Computed values

1. MgZn<sub>2</sub>Cd<sub>2</sub>HgTe<sub>6</sub> (Cm): DFT-HSE06 excess enthalpy over a mechanical mixture of Cm Mg<sub>3</sub>Cd<sub>2</sub>HgTe<sub>6</sub> and Cm Zn<sub>3</sub>Cd<sub>2</sub>HgTe<sub>6</sub> 3.501 meV atom⁻¹